| Crystal | Space group | Method | net spin moment [Bohr magnetons per atom] |
|---|---|---|---|
| Hf5Ge4 | P4_12_12 | r2SCAN | 0.00 |
| RhPtGe4 | P4/mmm | r2SCAN | 0.00 |
| Ca24Sn4O31S | P4mm | r2SCANh | 0.00 |
| Ba5Ta2O10 | Ama2 | r2SCAN | 0.00 |
| Sr2YCu3O6 | P4/mmm | r2SCAN | 0.00 |
| Ba5HgTa24O66 | P321 | r2SCAN | 0.00 |
| Li2Ca3Mg2Al2N6 | P2_1/c | r2SCAN+rVV10 | 0.00 |
| Ni6GeSi | P4/mmm | r2SCAN | 0.00 |
| Li2MgTi3O8 | P4332 | PBEsol | 0.00 |
| Zr5AgHg2 | P-4m2 | r2SCAN | 0.36 |
| Cs2NiSb2 | Cmcm | r2SCAN | 0.00 |
| NiZr2Te4 | Pm | r2SCAN | 0.00 |